Task: estimate the r2SCAN meta-GGA result for an In atom (with a share of the trapped electrons; neighbours O at 2.11, 2.12, 2.22 and 2.41 Å; nearest metal In at 2.88 Å; 4.34 Å from the defect) at interstitial H (charge -1; as a hydroxyl; nearest metals Ga at 2.5 Å, Zn at 2.5 Å, In at 2.6 Å, In at 2.6 Å and Zn at 3.3 Å) in a-InGaZnO4 (cooling rate 3 K/ps) (remark: such values missed their lab check, which had only other elements; a learned potential made the glass; it may ionize in a larger cell; metals trap two of the electrons, and in HSE06 such forms are almost never as stable as charge +1).
Answer: ¹¹⁵In quadrupole coupling C_Q (eQV_zz/h) -260 MHz and quadrupolar asymmetry parameter ηQ 0.55